crystal, space group, case, theory, density of states N(E) averaged over approximately EF ± 0.4 eV [states/eV per atom]
La2PtAl3, R-3m, "point defect In_Al, substitution level 1/12", TM, 0.604